{"compound": "MgZn7Se8", "space_group": "F-43m, cubic", "system": "F at the Se position, ordered-alloy host, Wyckoff position 16e, coordinated by 3 Zn and 1 Mg (mean bond length 2.47 Å)", "method": "r2SCAN", "Bader charge of the F atom in charge state +1 [e]": -0.87, "Bader charge of the F atom in charge state -1 [e]": -0.90}
{"compound": "substitutional F_N in the TiN(001)-electrode/a-HfO2/TiN(001)-electrode stack", "system": "outermost electrode layer at interface 1, site coordinated by 5 Ti, 8.6×10¹³ cm⁻²", "method": "LAK", "remark": "one site in one model", "fluorine Bader charge [e]": -0.88}